With DFT (r2SCAN), we obtain for an O atom (neighbours Ga at 1.83 Å (which has 4 O), Zn at 1.88 Å (3 O), Zn at 1.90 Å (3 O); 3.32 Å from the defect) at an O vacancy holding one H (charge +1; as H on metal; the missing O was bonded to 1 In and 2 Zn; nearest metals Zn at 1.8 Å, In at 2.2 Å, Zn at 2.9 Å, Ga at 3.1 Å and Ga at 3.2 Å) in amorphous InGaZnO4 of low density (5.24 g/cm³) (remark: not checked against measurements; a learned potential made the glass; without the cell's charged background, about 0.2 eV higher per unit of positive charge; with the core hole its sign may differ) an initial-state O 1s binding-energy shift (relative to its element's mean in the defect-free film) of 0.70 eV and an initial-state O 1s binding-energy shift (relative to the same atom without the defect) of 0.65 eV.

Calculations on a C atom occupying an O lattice site neighboring a Si atom occupying a Hf lattice site in ZrHfO<sub>4</sub> [Pc, No. 7] (polar orthorhombic phase, Hf and Zr in alternate (001) planes, charge -2, on the O site with 2 Hf at 2.13 to 2.25 Å and 2 Zr at 2.13 to 2.26 Å, atom: Si with 3 O at 1.68 to 1.71 Å and 1 C at 1.82 Å, part of the defect) with HSE06 ΔSCF on r2SCAN geometries (remark: such values missed their lab check; the frozen core may make Si's shifts 10 to 20% too large) yield a core-level Si 2p binding-energy shift (relative to Si on Hf's site at charge 0) of -1.73 eV.

With RPBE//rev-vdW-DF2, we obtain for N2H4(ads) → 2 NH2(ads) on Mo(110) with 6.2 preadsorbed Br atoms per nm² (simulation cell of 1.12 nm² in the surface plane) an activation barrier from the adsorbed reactant of 0.59 eV, a reverse activation barrier from the separately adsorbed products of 3.07 eV and an energy of the transition state less that on the clean surface, both relative to the gas of 0.72 eV.

With r2SCAN-D4 on a saddle from the learned potential OrbMol-v2, we obtain for the gas-phase ligand-exchange reaction Ni(CH<sub>2</sub>CHCH<sub>2</sub>)<sub>2</sub> + Al(CH<sub>3</sub>)<sub>3</sub> → Ni(CH<sub>2</sub>CHCH<sub>2</sub>)(CH<sub>3</sub>) + Al(CH<sub>2</sub>CHCH<sub>2</sub>)(CH<sub>3</sub>)<sub>2</sub> (remark: not checked against measurements; DFT didn't confirm this saddle) a transition-state electronic energy relative to the separated reactants (singlet path, step 1 of 2) of -26.6 kJ/mol.

With r2SCAN-D4//ωB97X-D3(BJ), we obtain for gaseous Mo(NtBu)2 (name: bis(tert-butylimido)molybdenum) (remark: not checked against measurements; a ground state's spin is unsure) a vertical ionization energy of 6.22 eV, an adiabatic ionization energy of 6.13 eV, a vertical electron affinity of 0.96 eV and an adiabatic electron affinity of 1.26 eV.

With PBE0-D3(BJ)/SMD//B3LYP-D4, we obtain for the aqueous cleavage of the Si-N bond of Si(NH2)2-NH in the ring Si(NH2)2NH(SiH2NH)2 (a cluster model of silicon nitride) by HF with H3O⁺ (associative route in 1 M pre-associated etchant with 3 extra explicit solvent waters) (remark: this method missed its lab check; the change with temperature is unreliable; probably overstates the barrier, as another protonated group would leave first; another path, with a much lower barrier, may be taken instead; ωB97M-V's Si-N barriers are far below those from measured etch rates) a log10 of the Eyring rate per bond in s⁻¹ (80 °C, 1 mol/L of preassociated etchant) of 9.0.

With r2SCAN-D4//ωB97X-D3(BJ), we obtain for the gas-phase dissociative electron attachment e⁻ + HfCp2(NH2)2 → HfCp(NH2)2 + Cp⁻ (remark: not checked against measurements) a thermochemical threshold energy at 0 K of 2.05 eV.

Calculations on an In atom (neighbours O at 2.08, 2.10, 2.20, 2.20, 2.22 and 2.35 Å; nearest metal Ga at 3.05 Å; 2.58 Å from the defect) at interstitial H (charge +1; as a hydroxyl; nearest metals Zn at 2.3 Å, In at 2.6 Å, In at 2.7 Å, In at 2.9 Å and In at 2.9 Å) in amorphous 2:1:1 indium-gallium-zinc oxide with DFT (r2SCAN) (remark: not checked against measurements; a learned potential made the glass; without the cell's charged background, about 0.2 eV higher per unit of positive charge; with the core hole its sign may differ) yield an initial-state In 1s binding-energy shift (relative to its element's mean in the defect-free film) of 0.07 eV and an initial-state In 1s binding-energy shift (relative to the same atom without the defect) of 0.35 eV.

Calculations on a free-standing 1.06 nm diameter [100] nanowire of Nb [Im-3m] (16 atoms per repeat, 300 K, current along the wire) with DFT (r2SCAN) (remark: not checked against measurements; magnetic here, unlike the bulk, perhaps spuriously; another spin state competes; the k-mesh may miscount a channel) yield a ballistic conductance of 9.33 G₀, a ballistic conductance per cross-sectional area of 0.820 ×10¹⁵ S/m², a ratio to the bulk's ballistic conductance per area of 0.430, a ratio to the bulk's conductivity (at the same constant relaxation time) of 0.366 and a share of the ballistic conductance in the majority spin channel of 58 %.

Calculations on the reaction tBuCOOH → C5H10O2(CH3)* (in which the surface's Si-C bond parts, with what it took from the surface in brackets; tBuCOOH = pivalic acid) on methylated amorphous SiO2 (a model of SiOCH), with 2.8 Si-CH3 and 1.4 OH per nm² (1.45 nm² cell) with ωB97M-V//r2SCAN+rVV10 (remark: r2SCAN+rVV10 missed its lab check on barriers; one patch of a glass that a learned potential made; the slab may have a lower form) yield an activation barrier (from the adsorbed state) of 3.35 eV and a transition-state energy (relative to the separated reactants) of 2.44 eV.

With hybrid DFT (HSE06), we obtain for the O-site N dopant in amorphous InGaZnO (In/Ga/Zn = 1/1/4) (site: O, original first shell: 3 Zn at 1.91/1.95/1.96 Å + 1 In at 2.18 Å) (remark: a learned potential made the glass; not checked against measurements, and a related check on crystals missed; one site in one model) a reaction energy of filling the O vacancy (negative if favourable) (from ½N2, charge 0 when empty and -1 when filled, Fermi level at the conduction band minimum) of 0.87 eV and a reaction energy of filling the O vacancy (negative if favourable) (from ½N2, charge +2 when empty and -1 when filled, Fermi level at the conduction band minimum) of 0.57 eV.

Calculations on C49 ZrSi2(001) with a flat, clean surface ((1×1) surface cell) with LAK + Boltzmann transport (remark: the same calculation in r2SCAN missed its lab check on pure metals) yield a diffuseness 1 - p of electron scattering (share of drift momentum lost, 0 if specular) of 0.313, an added resistivity times thickness per surface of a thick film (averaged over current directions) of 22.06 μΩ cm nm, an added resistivity times thickness per surface of a thick film (current along [100]) of 26.28 μΩ cm nm, an added resistivity times thickness per surface of a thick film (current along [010]) of 17.82 μΩ cm nm, a diffuseness 1 - p of electron scattering (share of drift momentum lost, 0 if specular) (before relaxation) of 0.301 and an added resistivity times thickness per surface of a thick film (if it were fully diffuse) of 70.51 μΩ cm nm.

With transition-state theory on HSE06-D3(BJ)//r2SCAN+rVV10, we obtain for the etch step (*Si)3SiCl + HF(g) → (*Si)3SiF + HCl(g) (HF replacing Cl) on Si(111) surface with each topmost Si atom bonded to one Cl atom (A<sub>cell</sub> = 1.15 nm²) (remark: r2SCAN+rVV10 missed its lab check on barriers; a higher saddle may lie on the way) a log10 of the rate of crossing the barrier in s⁻¹ (from the gas at 1 Torr, per free site, 25 °C) of -21.1, a log10 of the rate of crossing the barrier in s⁻¹ (from the gas at 1 Torr, per free site, 250 °C) of -10.9, a log10 of the rate of crossing the barrier in s⁻¹ (from the gas at 1 Torr, per free site, 600 °C) of -5.3 and a log10 of the rate constant of crossing the barrier in s⁻¹ (from the adsorbed state, 25 °C) of -14.6.

With hybrid DFT (HSE06), we obtain for molecular N<sub>2</sub> trapped interstitially in an amorphous In/Ga/Zn oxide, In:Ga:Zn = 1:4:1 (site: beside a void, form at q = 0: N<sub>2</sub> molecule, metal bonds: Zn at 2.44 Å on the first N, none on the second N, E<sub>C</sub> − E<sub>F</sub> = 0 eV, reference: N<sub>2</sub>(g)) (remark: a learned potential made the glass; not checked against measurements; without dispersion; one site in one model) a formation energy (charge 0) of 1.12 eV.

With G₀W₀@r2SCAN + r2SCAN relaxation energies, we obtain for interstitial Si in cuprite Cu<sub>2</sub>O (remark: a lower state may be missing; spin-orbit coupling matters here, and is left out; the carriers probably lie mostly on the host's atoms; not converged with the cell's size; not checked against measurements) a transition level above valence band (0/-1) of 1.18 eV.

With DFT (r2SCAN), we obtain for interstitial F at the Σ9 (221)[1-10] symmetric tilt grain boundary in CsCl-type RuAl (one solute atom per 0.80 nm²) (remark: not checked against measurements) a Rice-Wang change in the work of separation per solute atom (negative if embrittling) (solute left where the cleavage finds it) of -2.11 eV, a change in the work of separation per area (solute left where the cleavage finds it) of -0.42 J/m² and a free-surface segregation energy from an interstitial site in bulk RuAl (negative if bound) (solute left where the cleavage finds it) of -4.79 eV.